{"compound": "half-Heusler LiMgSb", "method": "r2SCAN", "magnetic moment [μ_B/atom]": 0.00}
{"compound": "CoIn2 intermetallic", "space_group": "Fm-3m, no. 225", "method": "PBEsol", "E_form [eV per atom]": 0.08}
{"compound": "fcc FeH", "method": "r2SCAN", "bulk modulus [GPa]": 166, "measured": "bulk modulus 99 GPa (γ, 300 K, third-order Birch-Murnaghan fit to 12-54 GPa decompression data, extrapolated to zero pressure, XRD compression)"}
{"compound": "ScFe4Si2", "space_group": "Pnnm", "method": "r2SCAN", "mean atomic volume [Å^3/atom]": 13.2}
{"compound": "vanadium molybdenum oxide (V2Mo2O11)", "space_group": "R-3m, no. 166", "method": "r2SCAN+U", "calculated minimum direct band gap [eV]": 1.00}
{"compound": "Cu3Al intermetallic", "space_group": "Pmmn, no. 59", "system": "(021) surface plane", "method": "r2SCAN", "vacuum work function [eV]": 4.71}
{"compound": "pyrazine (C4H4N2)", "system": "(010) surface plane", "method": "r2SCAN+rVV10", "surface energy [J m⁻²]": 0.14}
{"compound": "SbS", "space_group": "P-3m1, no. 164", "system": "(0001) surface plane", "method": "r2SCAN+rVV10", "vacuum work function [eV]": 5.11}